DFT results

AgCu2In2Ni (P3m1) was studied in rMS-RPBEl, where its calculated band gap equals 0.00 eV.
Within r2SCAN meta-GGA, Pd3Cu3Ga2 (Pmmm) is found to have a calculated band gap of 0.00 eV.